OH-terminated m-HfO2(-111) (terminal OH: 2.3 nm⁻², bridging OH: 2.3 nm⁻²), Hf atom (bonded to 4 I, and to O of the surface) of intact adsorbed HfI4, adsorption density 0.76 nm⁻²
functional: r2SCAN ΔSCF on r2SCAN+rVV10 geometries
remark: its lab check passed, but had no case like this; its calibration, in a metal, may not carry over; at best metastable, as a reacted form is lower; a bond of the surface opens; less sure for a transition metal in a compound
EB(Hf 4f7/2) (adsorbate-free surface E_vac = 0, calibrated to one experimental line): 22.11 eV